Computed values

DFT-PBEsol predicts that GaP (gallium(III) phosphide) [R-3m] has a ΔE relative to the WZ phase of 119.8 meV atom⁻¹.
DFT (LDA) gives AlN (aluminum nitride) [P-6m2] a ΔE relative to the WZ phase of 782.3 meV atom⁻¹.
DFT-PBE predicts that rock-salt GaN [Fm-3m] has a ΔE relative to the WZ phase of 479.3 meV atom⁻¹.
PET-OMat-S (machine-learned potential) predicts that BN (boron nitride) [F-43m] (remark: doubtful: it includes the strain energy of another functional's geometry) has a ΔE relative to the WZ phase of -26.69 meV atom⁻¹.
MS2 predicts that InN (indium(III) nitride) [F-43m] has a ΔE relative to the WZ phase of 12.23 meV atom⁻¹.
rigid-ion Morse (force field) predicts that rock salt zinc(II) oxide [Fm-3m] (remark: doubtful: it includes the strain energy of another functional's geometry) has a ΔE relative to the WZ phase of -24.32 meV atom⁻¹.